Compound; Symmetry; Case; Method; Result
WMoS2Te2; Cm, No. 8; isolated sheet, 2L; r2SCAN+D3(BJ); "avg. NN distance rNN 2.513 Å; thickness d from the bottommost to the topmost atom 9.963 Å; average interlayer spacing 6.596 Å"
MnP-type PdSi; Pnma, No. 62; (010) surface plane, 5.2-Å-thick slab; PBEsol; "avg. NN distance rNN 2.386 Å; extent of the slab's atomic coordinates along the surface normal 3.160 Å; minimum nearest-neighbour distance 2.380 Å"
ZnHgSSe; R3m, No. 160; (11-20) surface plane, 8.1-Å-thick slab; PBEsol; "avg. NN distance rNN 2.365 Å; extent of the slab's atomic coordinates along the surface normal 6.664 Å; minimum nearest-neighbour distance 2.258 Å"
RhCo; R-3m, No. 166; (11-20) surface plane, 9.1-Å-thick slab; PBEsol; "avg. NN distance rNN 2.478 Å; extent of the slab's atomic coordinates along the surface normal 7.764 Å; minimum nearest-neighbour distance 2.368 Å"